First-principles data

PBEsol gives randomly placed Ta atoms on Ti sites in TiSi2 (#70) (19% of Ti sites, equivalent to 6.2 per 100 total lattice sites) a d_min(Ta–Ta) of 3.17 Å, a shortest Ta–Ti distance of 3.16 Å, a shortest Ta–Si distance of 2.56 Å, a d_min(Ti–Ti) of 3.17 Å, a shortest Ti–Si distance of 2.51 Å and a d_min(Si–Si) of 2.49 Å.